Simulation summary

[DFT (r2SCAN)] F solute at the 52.2° asymmetric (3 -4 0)/(2 -11 10) boundary, Σ75, in FCC Rh, lowest arrangement found, 3.69 solute atoms per nm² (remark: not checked against measurements; the solute changed the boundary's structure): per-solute average segregation energy vs. the ground-state site in bulk Rh, negative if bound = -2.23 eV